| compound | space group | system | functional | remark | result | experiment |
|---|---|---|---|---|---|---|
| BeMg₁₅O₁₆ | P4₂/mmc | (001) face | r2SCAN meta-GGA | perhaps lowered by a distortion | surface energy per unit area 1.0 J/m^2 | - |
| epsilon-Fe2N-type tungsten hemicarbide | - | (11-21) face | the study of adsorption in HSE06+D4 (starting from r2SCAN's structures) | - | HSE06-D4 Ead of H -1.20 eV; HSE06-D4 Ead of Cl -2.42 eV; hydrogen adsorption energy minus chlorine adsorption energy using HSE06 with the D4 dispersion correction 1.22 eV | - |
| HfN₅OTaTh₂ | Pc | - | r2SCAN meta-GGA | - | shear modulus 115 GPa; E-modulus 293 GPa | - |
| Ca2TiO4 | Pbca | - | r2SCAN meta-GGA | - | E_form -3.4 eV/atom | - |
| Pb6Y2HfSn2Te13 | P-1 | (30-1) surface | r2SCAN+rVV10 | - | surface energy per unit area 0.4 J/m^2 | - |
| SSiSr₄Te | I2₁2₁2₁ | - | HSE06 hybrid DFT | - | computed VBM–CBM gap 1.2 eV | - |
| Ag₅La | P6/mmm | - | DFT-LDA | - | net magnetic moment μ 0.0 μB per atom | - |
| Ag₂CdCu₂MgSi₂Te₈ | P1 | - | a search for surface states (r2SCAN+rVV10) | - | computed part of the energy gap Eg taken up by surface states 0.03 eV; computed in-gap extent of occupied surface states above the bulk VBM 0.02 eV; computed energy depth to which empty surface states extend into the bandgap 0.01 eV | - |
| CuGa₃Ge₆Lu₆Ni₂Y₆ | P2₁/m | (001) face | RPBE | - | nitrogen adsorption energy calculated with the RPBE functional -0.97 eV | - |
| alpha-germanium(II) selenide | - | - | r2SCAN+D4 | - | volumetric mass density 5.23 g/cm³; decomposition energy (negative if stable) 18 meV/atom | density 5.6 g/cm³ |
| Ag₂As₃O₁₂TlZn₂ | C2/c | - | r2SCAN meta-GGA | - | E_form -1.2 eV/atom | - |
| Ag₄AlPd₅ | Cmmm | (010) face | the study of adsorption in HSE06+D4 (starting from r2SCAN's structures) | - | HSE06-D4 Ead of O 2.47 eV | - |
| α-caustic soda | Cmcm | scheme: MBD-FI, parts: layers | HSE06+TS (on r2SCAN+rVV10's structures) | unreliable with an alkali metal | E_exf (HSE06+TS) 87.4 meV/Å^2 | - |
| HfO₅Y₂ | Pnma | - | r2SCAN meta-GGA | - | average volume per atom 14 Å^3/atom | - |
| dizinc pyrophosphate (Zn₂P₂O₇) | C2/c | N_O | the study of a defect in HSE06 (with r2SCAN's lattice and size correction) | - | HSE06 donor ionization energy 4.96 eV; HSE06 defect acceptor level above the VBM 1.75 eV; HSE06 trap depth of the deepest defect level, relative to the nearest band edge 1.75 eV | - |
| Au₂Sr | P6/mmm | - | r2SCAN+rVV10 | - | E_form -0.7 eV/atom | - |